According to PBEsol, SnTi3 (P4/mmm) has a formation energy of -0.32 eV/atom.
At the r²SCAN level, Sn2Pd2Ba (C2/m) shows a shortest distance from Pd to its first shell of neighbours of 2.681 Å and a longest distance from Pd to its first shell of neighbours of 2.997 Å.
At the TASK level, Zn3Hg2CdS6 (Pmm2) (keeping the CdHg2Zn3Se6 lattice) shows a computed smallest direct gap of 1.655 eV.
According to rev-vdW-DF2, CuAu3 (P4/mmm) has a density of states within about 0.2 eV of the Fermi level of 0.295 states/eV per atom and a mean Fermi velocity of 10.99 10⁵ m/s.